{"formula": "alpha-Al2O3", "sg": "R-3c, rhombohedral", "case": "oxygen divacancy, charge -1, spin 1/2, about Ci symmetry, nucleus: Al with 5 O at 1.88 to 1.98 Å, 2.86 Å from the atom with the most spin, mean of 2 alike", "xc": "DD-PBE0 on HSE06 geometries", "remark": "the sign means little, as η is near 1", "quadrupole coupling constant CQ(²⁷Al) [MHz]": -4.07}